DFT results

Calculations on an O atom (bonded to 2 In and 1 Zn at 1.95 to 2.07 Å) in amorphous InGaZnO4 (cooled at 270 K/ps) (defect-free, quenched sample 3) with r2SCAN with semicore states (remark: such values missed their lab check; a learned potential made the glass) yield a nuclear quadrupole coupling constant C_Q of ¹⁷O of -4.90 MHz.